Computed values

[r²SCAN] K2PdH5 (space group P4/mmm): volume = 15.7 Å³/atom
[r²SCAN] MoH (space group Fm-3m): volume = 8.8 Å³/atom
[r²SCAN] K₂LiCoH₆ (space group #164): volume = 12.7 Å³/atom
[r²SCAN] LaMgPb (space group #189): volume = 29.5 Å³/atom